DFT results

* indium gallium oxide (amorphous, 2 In per 1 Ga), In atom (bonded to 7 O; 2.66 Å from the defect) at an O vacancy holding two H (charge +2; as one H on metal and a hydroxyl; the missing O was bonded to 4 In; nearest metals In at 2.1 Å, In at 2.2 Å, In at 2.3 Å, In at 2.6 Å and In at 3.6 Å): LAK on r²SCAN geometries (remark: such values missed their lab check, which had only other elements; a learned potential made the glass; the sign means little, as η is near 1) ¹¹⁵In quadrupole coupling C_Q (eQV_zz/h) -284 MHz